{"compound": "amorphous La0.89Mg0.11O1.45", "method": "r²SCAN+rVV10", "remark": "a learned potential made the glass", "mass per unit volume [g/cm³]": 6.071, "Young's modulus of elasticity [GPa]": 79.735, "average cation coordination number": 6.119, "mean bond length ⟨d⟩ [angstrom]": 2.420, "formation energy E_f [eV per atom]": -3.554}